When Pmc21 MgZnO2 doped with 1.3×10^21 cm^-3 Mo on Mg sites (6.25% substitution) (ordered alloy, periodic array of neutral dopants, at the undoped r2SCAN lattice, site symmetry 1, no spin-orbit coupling) is calculated with HSE06 on r²SCAN geometries (remark: not checked against measurements; another form is close in energy, and other methods may prefer it), the mean energy of the lowest majority-spin Mo d level in the conduction band (above the valence band edge) is 5.34 eV, the bottom of the lowest majority-spin Mo d level in the conduction band (above the valence band edge) is 5.33 eV, the top of the lowest majority-spin Mo d level in the conduction band (above the valence band edge) is 5.36 eV, the filling of the lowest majority-spin Mo d level in the conduction band is 0.0 % and the share on Mo of the lowest majority-spin Mo d level in the conduction band is 69 %.